## ordered SnW₀.₅Mo₀.₅S₄ (space group #187)
MS2 results
remark: doubtful: it includes the strain energy of another functional's geometry
formation energy: -0.44 eV/atom

## Zr₆RuPt₂Si₆ (space group #71)
r²SCAN results
formation energy: -1.05 eV/atom

## vacancy-ordered double perovskite Rb₂TiBr₆
PET-OMat-S+D3(BJ) (machine-learned potential) results
formation energy: -1.77 eV/atom
experiment: formation enthalpy -1517 kJ/mol

## ordered Mo₀.₅W₀.₅Ni₃Ga₂ (space group #139)
r²SCAN results
formation energy: -0.23 eV/atom